We ran r2SCAN on Y3NiIn5 in P-62m and found that its imaginary part of the interband dielectric function at 0.5 eV is 42, its imaginary part of the interband dielectric function at 0.75 eV is 30, its imaginary part of the interband dielectric function at 1 eV is 26, its imaginary part of the interband dielectric function at 1.25 eV is 29, its imaginary part of the interband dielectric function at 1.5 eV is 30 and its imaginary part of the interband dielectric function at 2 eV is 18.
We ran r²SCAN+rVV10 on trigonal ordered MgTe0.5S0.5 in P3m1, No. 156 and found that its density of states effective mass for electrons is 0.27 m0, its effective density of states in the conduction band at room temperature is 3.5e+18 per cm³, its energy separation between the two lowest conduction bands is 2.16 eV, its hole effective mass m_h* is 1.0 m0, its m_h* (DOS) is 2.9 m0 and its effective DOS N_v (T = 300 K) is 1.2e+20 per cm³.
When triclinic C22H36N4O12 in P-1, No. 2 is calculated with HSE06, the theoretical min. direct gap is 4.26 eV and the theoretical E_gap with SO coupling is 4.24 eV.
We ran r2SCAN on orthorhombic Pt8Au in Immm, No. 71 and found that its imaginary part of the interband dielectric function at 3 eV is 11 and its imaginary part of the interband dielectric function at 5 eV is 4.5.
We ran r2SCAN on LaRh2PtB in P4/mmm and found that its number of electrons in occupied 5d states per La atom is 2.1, its mean energy of the filled lanthanum 5d states measured from the Fermi level is -3.61 eV, its number of electrons in occupied 4f states per La atom is 0.2, its mean energy of the filled lanthanum 4f states measured from the Fermi level is -2.87 eV, its number of electrons in occupied 4d states per Rh atom is 8.3 and its mean energy of the filled rhodium 4d states measured from the Fermi level is -2.84 eV.
We ran r2SCAN on CaMgIn5 in P4/mmm and found that its enthalpy of formation is -0.25 eV per atom.
When monoclinic ReBr4 in C2/m, No. 12 is calculated with r²SCAN+rVV10, the energy above the ground-state hull is 14 meV atom⁻¹, the cohesive energy per atom is 3.16 eV per atom, the calculated density is 6.29 g/cm^3 and the formation energy with SOC is -0.365 eV per atom. When ReBr4 (phase not stated) is measured, the density is 5.47 g/cm³.
We ran r²SCAN+rVV10 on N2H7I in Pbcn and found that its energy above the ground-state hull is 0.0 meV atom⁻¹, its cohesive energy per atom is 3.19 eV per atom, its calculated density is 2.12 g/cm^3 and its formation energy with SOC is -0.443 eV per atom.
We ran r²SCAN+rVV10 on tetragonal Ag2MnInSe4 in I-4, No. 82 and found that its enthalpy of formation is -0.46 eV per atom.
When Hf3TiO8 in P-1 is calculated with r2SCAN, the energy offset between the first and second valence bands is 0.06 eV.
We ran r²SCAN shifted to the HSE06 gap on cubic Sr2CuTaO6 in Fm-3m, No. 225 and found that its refractive index in the long-wavelength limit is 2.56, its ε_inf is 6.56, its real part of the complex refractive index at 589 nm is 3.14, its lowest photon energy with direct absorption coefficient α_dir ≥ 1 μm⁻¹ is 2.54 eV, its theoretical E_onset − E_g is 0.07 eV and its lowest photon energy with direct absorption coefficient α_dir ≥ 10 μm⁻¹ is 2.58 eV.
When In3Sn2Bi2 in Immm is calculated with r²SCAN+rVV10, the mean energy of the filled tin 5p states measured from the Fermi level is -3.05 eV, the number of electrons in occupied 6s states per Bi atom is 1.8, the mean energy of the filled bismuth 6s states measured from the Fermi level is -10.78 eV, the number of electrons in occupied 6p states per Bi atom is 3.0 and the mean energy of the filled bismuth 6p states measured from the Fermi level is -3.02 eV.
When 6H-CsMnF3 is calculated with r²SCAN+U shifted to the HSE06 gap, the lowest photon energy with direct absorption coefficient α_dir ≥ 1 μm⁻¹ is 6.66 eV, the theoretical E_onset − E_g is 0.97 eV, the lowest photon energy with direct absorption coefficient α_dir ≥ 10 μm⁻¹ is 7.64 eV, the absorption coefficient at 589 nm from direct transitions is 0.00 per μm and the photovoltaic efficiency limit of a 0.5 μm film from direct optical transitions is 0.0 %.
When Ag2NiCr3Se8 in R-3m is calculated with r2SCAN, the mean atoms-in-molecules (AIM) basin volume for Ag is 22.4 Å^3, the mean atoms-in-molecules (AIM) basin volume for Ni is 11.1 Å^3, the mean atoms-in-molecules (AIM) basin volume for Cr is 10.8 Å^3 and the mean atoms-in-molecules (AIM) basin volume for Se is 26.2 Å^3.
We ran GW (G0W0@r²SCAN) on triclinic BaSc2(SeO3)4 in P-1, No. 2 and found that its theoretical min. direct gap is 6.87 eV, its quasiparticle residue at the top of the valence band is 0.78, its renormalisation factor Z at the conduction-band minimum is 0.81, its theoretical E_gap with SO coupling is 6.86 eV and its theoretical SOC-corrected minimum direct gap is 6.86 eV.
When orthorhombic CeOs2B2 in Fddd, No. 70 is calculated with r2SCAN, the CIELAB lightness L* is 76, the CIELAB a* is 1, the CIELAB b* (+ yellow, − blue) is 0.00 and the C* is 1.